B2 TiRu [Pm-3m] / SevenNet-l3i5 (machine-learned potential) (remark: without LO-TO splitting) / highest phonon wavenumber at q = 0 (without LO–TO splitting) 153 cm^-1
Mg2SiGeO6 [R3], under biaxial strain of +1% in the (0001) plane / rigid-ion Morse (force field) / mean atomic volume 10 Å³/atom